DFT results

[r2SCAN] a regular Ga-O bond near the interface of amorphous SiO2 on β-Ga2O3(-201), 0.0 Å into the β-Ga2O3 from interface 1, total charge 0, reaction: Ga-O + H2 → Ga-H + H-O (remark: one path at one site in one model; the bonds that change differ from those named; only H's modes are counted, with one too many at the saddle; not checked against measurements): ΔZPE of the forward barrier for H = -0.003 eV, zero-point energy contribution to the forward reaction barrier for deuterium = -0.002 eV, zero-point vibrational energy correction to the reverse activation barrier, ordinary hydrogen (¹H) = -0.082 eV, change in reverse barrier height due to zero-point energy, D case = -0.058 eV, ZPE correction to the reaction energy (H) = 0.079 eV, ΔZPE of reaction for D = 0.056 eV
[r2SCAN] Si dangling bond backed by two C and one N near the nitrided SiO2/4H-SiC(11-20) interface, 0.6 Å into the 4H-SiC from interface 1, total charge 0, reaction: Si-H → bare Si + H in a nearby bond (remark: one path at one site in one model; the bonds that change differ from those named; only H's modes are counted; the same calculation in HSE06 missed its lab check): ΔZPE of the forward barrier for H = -0.056 eV, zero-point energy contribution to the forward reaction barrier for deuterium = -0.040 eV, zero-point vibrational energy correction to the reverse activation barrier, ordinary hydrogen (¹H) = -0.086 eV, change in reverse barrier height due to zero-point energy, D case = -0.061 eV, ZPE correction to the reaction energy (H) = 0.030 eV, ΔZPE of reaction for D = 0.021 eV
[r2SCAN] a regular O atom near the interface of amorphous HfO2 on amorphous In2O3, 6.5 Å into the amorphous In2O3 from interface 1, total charge +1, reaction: O-H → H on another O, sought towards the channel's middle (remark: one path at one site in one model; may include a change elsewhere in the stack; the reactants have a lower arrangement; the products have a lower arrangement; only H's modes are counted; not checked against measurements): ΔZPE of the forward barrier for H = -0.142 eV, zero-point energy contribution to the forward reaction barrier for deuterium = -0.101 eV, zero-point vibrational energy correction to the reverse activation barrier, ordinary hydrogen (¹H) = -0.139 eV, change in reverse barrier height due to zero-point energy, D case = -0.099 eV, ZPE correction to the reaction energy (H) = -0.003 eV, ΔZPE of reaction for D = -0.002 eV
[r2SCAN] regular O atom near the interface of amorphous Al2O3 on β-Ga2O3(-201), 1.0 Å into the amorphous Al2O3 from interface 2, total charge +1, reaction: O-H → H on another O, sought towards the channel's middle (remark: one path at one site in one model; only H's modes are counted; not checked against measurements): ΔZPE of the forward barrier for H = -0.148 eV, zero-point energy contribution to the forward reaction barrier for deuterium = -0.105 eV, zero-point vibrational energy correction to the reverse activation barrier, ordinary hydrogen (¹H) = -0.135 eV, change in reverse barrier height due to zero-point energy, D case = -0.096 eV, ZPE correction to the reaction energy (H) = -0.012 eV, ΔZPE of reaction for D = -0.009 eV